First-principles data

amorphous Al2O3 with 7.2 OH per nm², reaction C8H11O3Si* + H2 → C8H12O3Si + H* at a full inhibitor layer of trimethoxy(phenyl)silane (bound by SiPh(OMe)3 + H* → SiC8H11O2* + CH4O; 1.8 per nm²), 1.11 nm² cell by r2SCAN+rVV10 (remark: crowded by its periodic images; one patch of a glass that a learned potential made; the slab has a lower form) -> Bader charge of the reacting Al atom at the transition state 2.58 e, Bader charge of the reacting O atom at the transition state -1.54 e